Calculated properties

| Crystal | Space group | System | Functional | Result | experiment |
|---|---|---|---|---|---|
| monoclinic InSe | C2/m | external pressure of 1.5 GPa | GW (G0W0 from PBEsol) | computed band gap Eg 0.52 eV | InSe (layered) at ambient pressure: band gap 1.29 eV (indirect) |
| CrO6RhSr3 | R-3c | - | PBE+U | maximum site-projected spin moment 2.980 Bohr magnetons | - |